Simulation summary

TiIrBr6 in C2/c by r²SCAN (remark: doubtful: it includes the strain energy of another functional's geometry) -> energy relative to the C2 order -10.05 meV/atom
PdNi$_{3}$Ge$_{2}$Si$_{2}$ in Pm, #6 by PBEsol -> density of states within about 0.2 eV of the Fermi level 0.339 states/eV per atom